Simulation summary

Task: estimate the hybrid DFT (HSE06) result for P on N's site beside a vacancy of N in free-standing monolayer h-BN.
Answer: ground-state charge for electron chemical potential at midgap 0.00 e, most positive thermodynamically stable charge 1 e and lowest stable charge state -1 e